r²SCAN+rVV10 gives Fr2AgInI6 (space group No. 225) a nearest neighbours (In–I) of 2.93 Å, a nearest neighbours (Ag–I) of 2.98 Å and a nearest neighbours (Fr–I) of 4.18 Å.

DFT (r2SCAN) predicts that Y8GeP3S4 (space group R-3m) has a nearest neighbours (Y–P) of 2.79 Å, a nearest neighbours (Y–Ge) of 2.80 Å and a nearest neighbours (Y–S) of 2.84 Å.

DFT (r2SCAN) gives Zr2NiSn (space group No. 11) a nearest neighbours (Ni–Sn) of 2.62 Å and a nearest neighbours (Zr–Ni) of 2.66 Å.

r²SCAN+U gives SrLaCoFeO6 (space group No. 8) a nearest neighbours (Co–O) of 1.91 Å, a nearest neighbours (Fe–O) of 1.95 Å, a nearest neighbours (La–O) of 2.48 Å and a nearest neighbours (Sr–O) of 2.53 Å.